[transition-state theory on optB88-vdW//r²SCAN+rVV10] methylated amorphous SiO2 (a model of SiOCH), with 2.8 Si-CH3 and 1.4 OH per nm², reaction O-H* + PCl3 → O-PCl2* + HCl, 1.45 nm² cell, gas at 10 Pa (remark: not checked against measurements; one patch of a glass that a learned potential made; the slab may have a lower form): Arrhenius activation energy of the gaseous product's desorption step, 250 °C = 0.27 eV, common logarithm of k_des in s⁻¹ for the volatile product at 250 °C = 11.4